DFT results

compound & space group & case & functional & remark & result \\
\hline
rhombohedral Pb5S4Se & R-3m & - & PET-OMat-S (machine-learned potential) & - & lowest optical phonon frequency at Γ (imaginary shown as negative) 27.49 1/cm \\
rutile tin dioxide & P42/mnm & neutral Li interstitial (Li_i), 24 atoms/cell & GGA-PBE & - & maximum atomic displacement in the host lattice 0.121 angstrom \\
LaIrSi3 & I4mm & Pt substituting for Ir, 1 in 5 & DFT-LDA & doubtful: it includes the strain energy of another functional's geometry & substitution energy E_sub -0.03 eV \\
orthorhombic Zr2SnPbH6 & Amm2 & - & GGA-PBEsol & doubtful: it includes the strain energy of another functional's geometry & formation energy from the elements -0.23 eV atom⁻¹ \\